HSE06 ΔSCF on r2SCAN+rVV10 geometries gives an N atom (in C6H19HfN3; bonded to H, 2 C and Hf; donating an H bond to O) of reacted Hf(NMe2)4 (split into C6H19HfN3 (with H from the slab, on Hf and O) and C2H7N (with H from the slab, with no bond to the surface)) on hydroxylated monoclinic HfO2(-111), with 2.3 terminal OH, 2.3 bridging OH and 2.3 H2O per nm² (coverage 0.76 per nm²) (remark: not checked against measurements; other products may be lower) a N 1s BE shift from N attached to 2 C and one Hf in TDMAHf vapor of 1.97 eV.